AlAs (aluminum arsenide), tantalum interstitial defect
functional: DFT-r2SCAN
nearest-neighbor Ta-Al distance (charge state +2): 2.65 angstrom
nearest-neighbor Ta-Al distance (charge state +1): 2.55 angstrom
nearest-neighbor Ta-Al distance (charge state 0): 2.53 angstrom